Simulation summary

## ZnBeMn₂Ga₄Mo₃O₁₆ (#156), temperature: 300
r2SCAN results
four-phonon scattering fraction for heat-carrying modes at 300 K from the Boltzmann transport equation with r2SCAN: 3.6 %
r2SCAN BTE mean free path Λ50 at 50% thermal conductivity accumulation at 300 K: 104.1 nm

## HgZn₂Sb₃ (#14), temperature: 300
r2SCAN results
four-phonon scattering fraction for heat-carrying modes at 300 K from the Boltzmann transport equation with r2SCAN: 21.8 %
r2SCAN BTE mean free path Λ50 at 50% thermal conductivity accumulation at 300 K: 81.7 nm

## TlGeTe2 (P21/c), temperature: 300
r2SCAN+rVV10 results
four-phonon scattering fraction for heat-carrying modes at 300 K from the Boltzmann transport equation with r2SCAN: 23.7 %
r2SCAN BTE mean free path Λ50 at 50% thermal conductivity accumulation at 300 K: 8.0 nm

## CuPtO2 (Pmna), temperature: 300
r2SCAN+rVV10 results
four-phonon scattering fraction for heat-carrying modes at 300 K from the Boltzmann transport equation with r2SCAN: 14.2 %
r2SCAN BTE mean free path Λ50 at 50% thermal conductivity accumulation at 300 K: 186.3 nm

## NiPtS2Br2 (P-3m1), temperature: 300
r2SCAN+rVV10 results
four-phonon scattering fraction for heat-carrying modes at 300 K from the Boltzmann transport equation with r2SCAN: 8.6 %
r2SCAN BTE mean free path Λ50 at 50% thermal conductivity accumulation at 300 K: 96.6 nm

## delafossite CuScO2 (R-3m), temperature: 300
r2SCAN results
four-phonon scattering fraction for heat-carrying modes at 300 K from the Boltzmann transport equation with r2SCAN: 17.4 %
r2SCAN BTE mean free path Λ50 at 50% thermal conductivity accumulation at 300 K: 76.2 nm

## Zn₄Sn₃O₁₀ (#31), temperature: 300
r2SCAN results
four-phonon scattering fraction for heat-carrying modes at 300 K from the Boltzmann transport equation with r2SCAN: 6.9 %
r2SCAN BTE mean free path Λ50 at 50% thermal conductivity accumulation at 300 K: 72.7 nm

## ZnGeAs₂ (#115), temperature: 300
r2SCAN results
four-phonon scattering fraction for heat-carrying modes at 300 K from the Boltzmann transport equation with r2SCAN: 9.8 %
r2SCAN BTE mean free path Λ50 at 50% thermal conductivity accumulation at 300 K: 194.9 nm

## PbNd₃Sn₃TaO₁₄ (#152), temperature: 300
r2SCAN results
four-phonon scattering fraction for heat-carrying modes at 300 K from the Boltzmann transport equation with r2SCAN: 12.0 %
r2SCAN BTE mean free path Λ50 at 50% thermal conductivity accumulation at 300 K: 46.3 nm

## Zn₅Ga₂₀O₂N₂₂ (#44), temperature: 300
r2SCAN results
four-phonon scattering fraction for heat-carrying modes at 300 K from the Boltzmann transport equation with r2SCAN: 4.9 %
r2SCAN BTE mean free path Λ50 at 50% thermal conductivity accumulation at 300 K: 220.9 nm

## Ba4SrCo2N4 (P21/c), temperature: 300
r2SCAN results
four-phonon scattering fraction for heat-carrying modes at 300 K from the Boltzmann transport equation with r2SCAN: 21.4 %
r2SCAN BTE mean free path Λ50 at 50% thermal conductivity accumulation at 300 K: 25.6 nm

## BaBe₈As₂P₄ (#71), temperature: 300
r2SCAN+rVV10 results
four-phonon scattering fraction for heat-carrying modes at 300 K from the Boltzmann transport equation with r2SCAN: 7.5 %
r2SCAN BTE mean free path Λ50 at 50% thermal conductivity accumulation at 300 K: 14.8 nm